{"compound": "displacement of 2 H₂O from aqueous [Ga(H₂O)₆]³⁺ by one C₅H₁₀NO₂S⁻ anion to form [Ga(C₅H₁₀NO₂S)(H₂O)₄]²⁺", "system": "ligand, in any protonation state: L-methioninate", "method": "r2SCAN-D4/SMD//B3LYP-D4 with no outer waters", "remark": "the same calculation in ωB97M-V/SMD missed its lab check; the method's mean absolute error on like measurements is 10.1 log units", "log K for binding at 25 °C": 22.5}
{"compound": "reaction [Au(C₂H₃N₃)(OH)] + C₂H₂N₃⁻ ⇌ [Au(C₂H₂N₃)₂]⁻ + H₂O in aqueous solution", "system": "ligand, in any protonation state: 1,2,4-triazole", "method": "r2SCAN-D4/SMD//B3LYP-D4 with no outer waters", "remark": "the same calculation in ωB97M-V/SMD missed its lab check; the method's mean absolute error on like measurements is 10.1 log units", "log K for binding at 25 °C": 14.6}
{"compound": "formation of [Fe(C₃H₂O₄)₂(H₂O)₂]²⁻ from [Fe(C₃H₂O₄)(H₂O)₄] and C₃H₂O₄²⁻ with release of 2 H₂O in aqueous solution", "system": "ligand, in any protonation state: malonate", "method": "r2SCAN-D4/SMD//B3LYP-D4 with 12 explicit outer waters", "remark": "the same calculation in ωB97M-V/SMD missed its lab check; the method's mean absolute error on like measurements is 2.9 log units", "log K for binding at 25 °C": 5.0}
{"compound": "the aqueous equilibrium [Bi(H2O)8]³⁺ + C10H12N2O8⁴⁻ ⇌ [Bi(C10H12N2O8)(H2O)2]⁻ + 6 H2O", "system": "ligand, in any protonation state: ethylenediaminetetraacetate", "method": "r2SCAN-D4/SMD//B3LYP-D4 with no outer waters", "remark": "the same calculation in ωB97M-V/SMD missed its lab check; the method's mean absolute error on like measurements is 10.1 log units", "log K for binding at 25 °C": 57.7}
{"compound": "the aqueous equilibrium [V(H2O)6]³⁺ + C5H7O2⁻ ⇌ [V(C5H7O2)(H2O)4]²⁺ + 2 H2O", "system": "ligand, in any protonation state: acetylacetonate", "method": "ωB97M-V/SMD//B3LYP-D4 with no outer waters", "remark": "this method missed its lab check; the method's mean absolute error on like measurements is 9.3 log units", "log K for binding at 25 °C": 26.3, "standard Gibbs free energy change for the reaction at 25 °C [kJ/mol]": -149.9}
{"compound": "binding of I⁻ to [Pd(H₂O)₄]²⁺ in aqueous solution to form [PdI(H₂O)₃]⁺ and H₂O", "method": "ωB97M-V/C-PCM//B3LYP-D4 with no outer waters", "remark": "the same calculation in ωB97M-V/SMD missed its lab check", "log K for binding at 25 °C": 16.5}
{"compound": "the aqueous equilibrium [In(H2O)6]³⁺ + C3H6NO2⁻ ⇌ [In(C3H7NO2)(OH)(H2O)4]²⁺ + H2O", "system": "ligand, in any protonation state: L-alaninate", "method": "r2SCAN-D4/SMD//B3LYP-D4 with no outer waters", "remark": "the same calculation in ωB97M-V/SMD missed its lab check; the method's mean absolute error on like measurements is 10.1 log units", "log K for binding at 25 °C": 19.9}
{"compound": "aqueous complexation reaction [Ni(C₃H₄N₂)₂(H₂O)₄]2+ + C₃H₄N₂ = [Ni(C₃H₄N₂)₃(H₂O)₃]2+ + H₂O", "system": "ligand, in any protonation state: imidazole", "method": "LC-ωPBE-D3(BJ)/SMD//B3LYP-D4 with no outer waters", "remark": "the same calculation in ωB97M-V/SMD missed its lab check; the method's mean absolute error on like measurements is 10.4 log units", "log K for binding at 25 °C": 2.9}
{"compound": "aqueous equilibrium [In(H3SiO4)(H2O)5]²⁺ + H3SiO4⁻ ⇌ [In(H3SiO4)2(H2O)5]⁺", "system": "ligand, in any protonation state: silicate", "method": "ωB97M-V/SMD//B3LYP-D4 with 12 explicit outer waters", "remark": "this method missed its lab check; the method's mean absolute error on like measurements is 2.5 log units", "log K for binding at 25 °C": 5.6, "standard Gibbs free energy change for the reaction at 25 °C [kJ/mol]": -31.9}
{"compound": "displacement of H₂O from [Cr(NH₂OH)(H₂O)₅]³⁺ by NH₂OH to form [Cr(NH₂OH)₂(H₂O)₄]³⁺ in aqueous solution", "system": "ligand, in any protonation state: hydroxylamine", "method": "ωB97M-V/SMD//B3LYP-D4 with no outer waters", "remark": "this method missed its lab check; the method's mean absolute error on like measurements is 9.3 log units", "log K for binding at 25 °C": 6.7, "standard Gibbs free energy change for the reaction at 25 °C [kJ/mol]": -38.4}
{"compound": "the aqueous equilibrium [ScCl(H2O)5]²⁺ + Cl⁻ ⇌ [ScCl2(H2O)5]⁺", "method": "DLPNO-CCSD(T)/CBS//B3LYP-D4 plus ωB97M-V/SMD solvation with no outer waters", "remark": "the same calculation in ωB97M-V/SMD missed its lab check; the method's mean absolute error on like measurements is 9.5 log units", "log K for binding at 25 °C": 6.0}
{"compound": "[Ti(H₂O)₆]³⁺ + H₃SiO₄⁻ ⇌ [Ti(H₃SiO₄)(H₂O)₅]²⁺ + H₂O in water", "system": "ligand, in any protonation state: silicate", "method": "r2SCAN-D4/SMD//B3LYP-D4 with 12 explicit outer waters", "remark": "the same calculation in ωB97M-V/SMD missed its lab check; the method's mean absolute error on like measurements is 2.9 log units", "log K for binding at 25 °C": 7.9}